r2SCAN+rVV10 gives rock-salt ZnO co-doped with 4.17 at.% Li and 4.17 at.% Y (cation basis) (stress-free, one quasi-random Zn44Li2Y2O48 cell) an effective coordination number (ECN) of O of 5.9 and a mean bond length at O sites of 2.134 Å.
r2SCAN+rVV10 predicts that Pca2₁ Hf0.25Zr0.75O2 with 3.12% Si on the cation sites (stress-free, one quasi-random Zr24Hf7SiO64 cell) has an effective coordination number (ECN) of O of 3.3 and a mean bond length at O sites of 2.116 Å.
r2SCAN+rVV10 gives P21/c Hf0.25Zr0.75O2 with 6.25% of the cations replaced by Al, charge-balanced by O vacancies at 1.56% site concentration (stress-free, one quasi-random Zr23Hf7Al2O63 cell) an effective coordination number (ECN) of O of 3.3 and a mean bond length at O sites of 2.116 Å.
r2SCAN+rVV10 gives rock salt ZnO with Li on 16.7% of the cation sites and Al on 16.7% of the cation sites (stress-free, one quasi-random Zn32Li8Al8O48 cell) an effective coordination number (ECN) of O of 5.6 and a mean bond length at O sites of 2.065 Å.
r2SCAN+rVV10 predicts that Y-W co-doped m-ZrO2 (P21/c), 6.25 cat% Y and 3.12 cat% W (stress-free, one quasi-random Zr29Y2WO64 cell) has an effective coordination number (ECN) of O of 3.4 and a mean bond length at O sites of 2.139 Å.
r2SCAN+rVV10 gives antipolar orthorhombic (Pbca) ZrO2 co-doped with 3.12 cat.% Si and 3.12 cat.% Sn (stress-free, one quasi-random Zr30SiSnO64 cell) an effective coordination number (ECN) of O of 3.3 and a mean bond length at O sites of 2.122 Å.
r2SCAN+rVV10 predicts that polar orthorhombic (Pca21) Hf0.5Zr0.5O2 with Er on 6.25% of the cation sites and compensating vacancies on 1.56% of the O sites (clamped to the polar phase's (111) plane at +2% biaxial strain, in its own lowest orientation, one quasi-random Hf15Zr15Er2O63 cell) has an effective coordination number (ECN) of O of 3.3 and a mean bond length at O sites of 2.150 Å.
r2SCAN+rVV10 gives zinc blende AlN with C on 4.17% of the anion sites and O on 4.17% of the anion sites (stress-free, Al48C2N44O2 cell) an effective coordination number (ECN) of O of 3.9 and a mean bond length at O sites of 1.950 Å.